First-principles data

Within BEEF-vdW on rescaled rev-vdW-DF2 geometries, the Si/Ti-terminated (131) surface of C54-type TiSi2 containing one Sc-on-Ti point defect 4.6 Å deep (shortest axis a, longest axis c) (remark: the same calculation in rev-vdW-DF2 missed its lab check on pure metals) is found to have a substitution energy E_sub (Sc on the Ti site, elemental solid reference states) of 0.74 eV.

Within r2SCAN+rVV10 on rescaled rev-vdW-DF2 geometries, the H_Mo defect 4.4 Å below the Mo(110) surface (including vacancy formation, with H sitting at the side of the vacancy) (remark: the same calculation in rev-vdW-DF2 missed its lab check on pure metals) is found to have a substitution energy of H for Mo, H from gaseous ½ H2, Mo returned to solid Mo of 2.71 eV.